Calculated properties

aqueous-phase Si–Br bond breaking induced by the OH⁻ ion in Si(SiH3)3–Br (model cluster for halogen-etched silicon), direct mechanism with no adduct intermediate, 4 additional explicit waters, etchant concentration 1 mol/L by B3LYP-D4/C-PCM (remark: this method missed its lab check; rough, as its top isn't a saddle) => Gibbs free energy increase at 25 °C between the two points that define the ωB97M-V barrier 36.7 kJ mol⁻¹